Q: What does r2SCAN on r2SCAN+rVV10 geometries give for a free-standing (001) film of 6 cation layers cut from monoclinic (P21/c) HfO2 (with 1 NH3 taken up on each face per 26 Å² cell) (remark: not checked against measurements; sensitive to the arrangement of H)?
A: The abs(E_vac(top face) − E_vac(bottom face)) is 0.18 eV.